r2SCAN+rVV10//rev-vdW-DF2 gives CHCHCHC* on Si-terminated HfSi(210) (cell axes b < c < a) (remark: the same calculation in rev-vdW-DF2 missed its lab check) a formation energy (against CH4(g) and H2(g)) of 4.61 eV. rev-vdW-DF2 predicts that the dissociation of adsorbed H2 into 2 H adatoms on Rh(111) at a Cp coverage of 1.3 nm⁻² (1.57 nm² cell) (remark: this method missed its lab check on clean surfaces' barriers) has a reverse activation barrier from the separately adsorbed products of 0.65 eV and an energy of the transition state relative to the gas-phase reactant of -0.40 eV. PBE0-D3(BJ) on r2SCAN+rVV10 geometries gives the reaction Zn-O + H2O → Zn-OH + H-O of one molecule with one Zn-O bond in amorphous InGaZnO4 (at one 1.89 Å bond picked as typical, with the attacked Zn bonded to 4 O, and the leaving O to 2 Ga and 1 Zn at angles of 114° and 128° to the bond) (remark: the same calculation in r2SCAN+rVV10 missed its lab check on reaction energies; a learned potential made the glass; other bonds change too; the search is unsure in glasses with a metal; the attacked bond doesn't fully break) a reaction energy (from the free gas and the empty glass, negative if favourable) of 0.16 eV. r2SCAN meta-GGA predicts that an O atom (bonded to 2 In and 1 Zn; 3.79 Å from the defect) at interstitial H (charge -1; as a hydroxyl; nearest metals Zn at 2.4 Å, Zn at 2.5 Å, Zn at 2.5 Å, Ga at 2.7 Å and In at 2.8 Å) in amorphous In-Ga-Zn-O (In:Ga:Zn = 5:1:6) (remark: not checked against measurements; a learned potential made the glass; it may ionize in a larger cell; metals trap two of the electrons, and in HSE06 such forms are almost never as stable as charge +1; includes a lasting rearrangement of the glass; without the cell's charged background, about 0.2 eV higher per unit of positive charge; with the core hole its sign may differ) has an initial-state O 1s binding-energy shift (relative to its element's mean in the defect-free film) of -0.48 eV and an initial-state O 1s binding-energy shift (relative to the same atom without the defect) of -0.14 eV. r2SCAN+rVV10 gives an Al2=O• dangling bond near the a-Al2O3/1L MoS2 interface (2.0 Å into the amorphous Al2O3 from interface 2) (remark: one site in one model; shallow levels aren't counted) a stable charge with the Fermi level at the VBM of monolayer MoS2 of 0.00 e and a stable charge with the Fermi level at the CBM of monolayer MoS2 of -1 e. optB88-vdW//rev-vdW-DF2 gives the reaction CH2CH* → CH2C* + H* on Ru/Si-terminated CsCl-type RuSi(110) (remark: not checked against measurements) a reaction energy (each species adsorbed separately) of 0.03 eV. rev-vdW-DF2//r2SCAN+rVV10 gives the reaction O-HfBr3* + H2O + H2O → O-HfBr2(OH)* + HBr + H2O (co-reactant's ligand exchange; following O-H* + HfBr4 → O-HfBr3* + HBr; the grafted Hf is bonded to one O and one OH of the surface) on SiO2(101) surface (α-cristobalite) bearing 4.9 OH/nm² as single silanols (1.63 nm² cell) (remark: r2SCAN+rVV10 missed its lab check on barriers; a lower path may exist; the products lie above the transition state; the saddle covers only part of the step) an activation barrier (from the adsorbed state) of 1.13 eV, a transition-state energy (relative to the separated reactants) of -0.55 eV and an overall barrier (largest rise from any state to a later one, desorption included) of 1.86 eV. ωB97M-V without VV10//ωB97X-D3(BJ) predicts that gaseous HfCl3(O2CH) (name: trichloro(formato)hafnium) has a dipole moment of 3.21 D. PBEsol on HSE06 geometries predicts that a substitutional Ga atom next to a monovacancy in Si-I (charge 0, spin 1/2, about Cs symmetry, nucleus: Si with 3 Si at 2.34 to 2.35 Å, with the most spin) (remark: the isotropic part lacks core polarization) has an isotropic ²⁹Si hyperfine coupling a of -234 MHz and an axial ²⁹Si hyperfine coupling b (A∥ = a + 2b) of -40.0 MHz. r2SCAN + T-matrix and Boltzmann transport gives a C-for-In substitution in ZB InP (neutral, 1 unpaired electron, C relaxed off the site) (remark: this method missed its lab check; leaves out scattering by the defect's spin or reorientation) a threshold defect concentration (lowering the lattice thermal conductivity at 300 K by 10%) of 2.4e+18 cm⁻³ and a threshold defect concentration (lowering the lattice thermal conductivity at 300 K by 50%) of 3.5e+19 cm⁻³. ωB97X-D3(BJ) predicts that gaseous Te(SiH3)2⁺ (doublet, cation of: bis(silyl)tellurium) has a Te-Si distance (center to ligand) of 2.544 Å and a Si-Te-Si angle of 90 degrees. r2SCAN+rVV10 predicts that the reaction SiH2* → SiH* + H* (decomposition of an adsorbed fragment; the group's H moves to a surface Ge atom that is two bonds from its site) bridging the two atoms of one dimer (Ge and Ge) on otherwise clean Ge(001)-2×1, strained by −3.0% in its plane (2.41 nm² cell) (remark: not checked against measurements; the surface rearranged as it relaxed) has a reaction energy of 0.43 eV. r2SCAN meta-GGA gives C in an interstitial position in β-Si3N4 (in its lowest form at each charge) (remark: the supercell may bias an open shell's anisotropy; not checked against measurements) a lowest principal value of the elastic dipole (positive if it expands the crystal) (charge -1, Fermi level at the valence band top) of 1.8 eV, a middle principal value of the elastic dipole (positive if it expands the crystal) (charge -1, Fermi level at the valence band top) of 7.8 eV and a highest principal value of the elastic dipole (positive if it expands the crystal) (charge -1, Fermi level at the valence band top) of 14.1 eV. RPBE on rescaled r2SCAN geometries gives a free-standing (0001) slab, 1.3 nm thick, of TaN (P-6m2) (9 atomic layers, both faces Ta-terminated) (remark: functionals differ widely on its moments) a density of states at the Fermi level of 0.371 states/(eV atom). r2SCAN on rescaled PBEsol geometries predicts that a free-standing (111) slab, 0.68 nm thick, of Pt (Fm-3m) (3 atomic layers) (remark: not checked against measurements) has an excess energy over the bulk crystal (0 K) of 0.486 eV/atom and an excess energy per nominal surface area (0 K) of 1.74 J/m². transition-state theory on r2SCAN+rVV10 gives the reaction Ru(dmbd)(CO)3 → Ru(CO)3* + dmbd* (Ru(dmbd)(CO)3 = tricarbonyl(2,3-dimethylbutadiene)ruthenium) at a full inhibitor layer of trimethoxy(propyl)silane (bound by Si(nPr)(OMe)3 → SiC5H13O2* + CH3O*; 1.7 per nm²), less one molecule per cell, on clean (100)-oriented TiN surface (1.78 nm² cell, gas at 10 Pa) (remark: not checked against measurements; an unconfirmed saddle; with estimated vibrations) a Arrhenius activation energy of the reaction from the adsorbed state (250 °C) of 1.25 eV, a log10 of the prefactor of the reaction from the adsorbed state in s⁻¹ (250 °C) of 13.1, a log10 of the rate constant of the reaction from the adsorbed state in s⁻¹ (250 °C) of 1.1 and a log10 of the reaction probability per collision (250 °C) of -2.7. LAK on r2SCAN geometries gives an O atom (bonded to 2 In and 1 Ga at 1.83 to 2.10 Å) in amorphous In-Ga-Zn-O (In:Ga:Zn = 3:1:1) (defect-free, quenched sample 3) (remark: such values missed their lab check; a learned potential made the glass) a quadrupole coupling C_Q of ¹⁷O of 3.77 MHz. transition-state theory on r2SCAN+rVV10 gives (benzene)(1,3-cyclohexadiene)ruthenium adsorbed on a full inhibitor layer of bis(dimethylamino)dimethylsilane (bound by SiMe2(NMe2)2 → SiC6H17N2* + ½ H2; 1.9 per nm²), less one molecule per cell, on bare Ru(0001) (1.57 nm² cell, gas at 10 Pa) (remark: not checked against measurements; with estimated vibrations) a log10 of the equilibrium fractional coverage by the intact molecule, ignoring reactions (250 °C) of 0.0. HSE06 hybrid DFT predicts that a Pb-for-Sr substitution in cubic SrTiO3 (Pm-3m) (with the pure elements as reservoirs) (remark: not checked against measurements) has a formation energy with Fermi level in mid gap of 4.71 eV, a most stable charge with Fermi level in mid gap of 0.00 e and a formation energy with Fermi level at valence band top (charge 0) of 4.71 eV. r2SCAN meta-GGA gives glide on (111) with slip vector 1/2[1-10] in AlAs (F-43m) (in the shuffle set, under 3% compressive strain along the plane's normal, counting the work against that constant stress) (remark: not checked against measurements) a unstable stacking fault energy (also relaxed sideways) of 1098 mJ/m² and a fraction of the slip at the energy's maximum (also relaxed sideways) of 0.5. one-shot HSE06 on r2SCAN+rVV10 orbitals and geometries gives an isolated slab with 6 metal-atom layers built from bulk P21/c Hf0.5Zr0.5O2 in the (001) orientation (Hf and Zr in alternate planes, with 2 × (O replaced by NH) on each face per 27 Å² cell) (remark: not checked against measurements; sensitive to the arrangement of H) a change in ionisation energy from the bare film (from the bulk band edge, mean of both faces) of -1.66 eV. PBEsol on rescaled r2SCAN geometries predicts that an unsupported nanowire of diameter 0.45 nm with its axis along [100], made of TiAl (P4/mmm) (indices of the four-atom cell, 4 atoms per repeat, as Al2Ti2, 300 K, current along the wire) (remark: not checked against measurements) has a ballistic conductance of 2.00 G₀, a ballistic conductance per cross-sectional area of 0.970 ×10¹⁵ S/m², a ratio to the bulk's ballistic conductance per area of 1.08, a ratio to the bulk's conductivity (at the same constant relaxation time) of 1.11 and a share of the ballistic conductance in the majority spin channel of 0.0 %. scalar-relativistic r2SCAN predicts that an isolated neutral N–La atom pair (lowest electronic state found, spin-unrestricted) has a net number of unpaired spins (0.6 Å apart) of 0.00, a net number of unpaired spins (0.7 Å apart) of 0.00, a net number of unpaired spins (0.8 Å apart) of 2, a net number of unpaired spins (0.9 Å apart) of 0.00, a net number of unpaired spins (1 Å apart) of 0.00 and a net number of unpaired spins (1.1 Å apart) of 0.00. binary-encounter-Bethe (BEB) theory on Hartree-Fock orbitals with an ωB97M-V threshold gives gaseous Ir(EtCp)2 (name: bis(ethylcyclopentadienyl)iridium) (remark: not checked against measurements; Hartree-Fock's electronic state may differ from DFT's) a total electron-impact ionization cross section at 8 eV of 0.998 Å², a total electron-impact ionization cross section at 10 eV of 2.11 Å², a total electron-impact ionization cross section at 12 eV of 4.07 Å², a total electron-impact ionization cross section at 15 eV of 7.65 Å², a total electron-impact ionization cross section at 20 eV of 15.6 Å² and a total electron-impact ionization cross section at 30 eV of 27.3 Å².